| Compound | Symmetry | Theory | Paramagnetic Curie–Weiss temperature [K] |
|---|---|---|---|
| Fr2 Ni1 S4 V1 | No. 70 | r2SCAN+rVV10 | -14 |